First-principles data

Ti$_3$AlC$_2$ (titanium aluminum carbide 312) (P6$_3$/mmc)
functional: LDA (VWN)
density of states within about 0.4 eV of the Fermi energy: 0.328 states/eV per atom

ordered PdTe$_{0.5}$Se$_{1.5}$ (P2$_1$)
functional: DFT-PBEsol
density of states within about 0.4 eV of the Fermi energy: 0.565 states/eV per atom